Task: estimate the r²SCAN+SOC result for Cs1 O8 Se3 Y1 (space group P-1).
Answer: spin-orbit-induced spin splitting in the valence band 0.00 meV, linear spin-splitting coefficient for holes 0.00 eV Å, conduction-band spin splitting Δ_c 0.00 meV and CB spin-splitting coefficient α 0.00 eV Å

Task: estimate the HSE06 result for cubic distrontium silicide (space group Fm-3m).
Answer: calculated minimum direct band gap 0.77 eV and calculated E_gap with SO coupling 0.74 eV

Q: What does r2SCAN give for In1 Zn11 (space group I41/amd)?
A: The average QTAIM atomic volume of Zn is 15.1 Å^3 and the average QTAIM atomic volume of In is 23.8 Å^3.

Q: What does r²SCAN shifted to the HSE06 gap give for RbSnO(AsO4) (space group Pna21)?
A: The direct absorption onset at α = 1 μm⁻¹ is 4.84 eV, the calculated offset of the absorption onset above the band gap is 0.63 eV, the direct absorption onset at α = 10 μm⁻¹ is 5.79 eV, the optical absorption coefficient for vertical transitions at a wavelength of 589 nm is 0.00 per μm and the ideal solar conversion efficiency of a 0.5 micron thick PV cell without phonon-assisted absorption is 0.0 %.